Calculated properties

- clean cubic TaN(100) in a distorted geometry, surface Ta atom (bonded to 5 N, and to O of the adsorbate; 0.7 Å below the adsorbate-free surface's top heavy atom; one of 2 alike) beside intact adsorbed hexafluoroacetylacetone (enol), surface coverage 0.65 nm⁻²: r²SCAN ΔSCF on r²SCAN+rVV10 geometries (remark: its lab check passed, but had no case like this; the thin slab distorts; the surface is metastable, as it has a lower form; the slab is probably too thin, so it may be 0.4 eV off; its calibration, in a metal, may not carry over) Ta 4f7/2 core-electron binding energy (CEBE) from EF on a scale anchored to one measured line 24.08 eV